First-principles data

When NiBiPb6TlSi6O21 in R3c (temperature: 200) is calculated with r²SCAN (remark: without scattering by spins), the highest principal lattice thermal conductivity (LTC) at 200 K from an r2SCAN phonon BTE calculation is 1.00 W/(m·K), the Tr(κ_L)/3 of the isotopically pure material at 200 K (BTE, r2SCAN functional) is 0.77 W/(m·K), the lattice thermal conductivity κ_a at 200 K from r2SCAN BTE calculations is 0.66 W/(m·K), the κ_lat,b (200 K, BTE, r2SCAN) is 0.66 W/(m·K) and the c-axis κ_lat at 200 K from first-principles Boltzmann transport (r²SCAN) is 1.00 W/(m·K).

When MoCsBr4 in P21/c (temperature: 200) is calculated with r²SCAN (remark: without scattering by spins), the highest principal lattice thermal conductivity (LTC) at 200 K from an r2SCAN phonon BTE calculation is 0.44 W/(m·K), the Tr(κ_L)/3 of the isotopically pure material at 200 K (BTE, r2SCAN functional) is 0.30 W/(m·K), the lattice thermal conductivity κ_a at 200 K from r2SCAN BTE calculations is 0.22 W/(m·K), the κ_lat,b (200 K, BTE, r2SCAN) is 0.44 W/(m·K) and the c-axis κ_lat at 200 K from first-principles Boltzmann transport (r²SCAN) is 0.20 W/(m·K).